Calculated properties

We ran RPBE on r2SCAN+rVV10 geometries on one Zn atom on free-standing monolayer 1T-ZrS2 with two S vacancies, one in each face and as close as they can be (remark: not checked against measurements; the empty opening is metastable) and found that its E$_{b}$ for penetration through the sheet, from the landing site is 0.96 eV.